Calculated properties

[PET-OMat-S (machine-learned potential)] ordered BeZn₁.₅Cd₀.₅SeTe₂ (C2), +2% [100] uniaxial strain: min. optical phonon freq. at Γ (imag. as negative) = 42.20 cm-1
[HSE06] GaYAg₂Se₄ (I-4): min. optical phonon freq. at Γ (imag. as negative) = 27.74 cm-1